First-principles data

Q: What does vdW-DF2 give for Co(0001) with adsorbed XeF2 and no other surface species or termination layer (coverage 1.19 per nm², reacted: split into Xe (unbound) and 2 × F (on Co), 2 Xe-F bonds opened)?
A: The length of the shortest adsorbate-to-surface F-Co bond is 2.07 Å.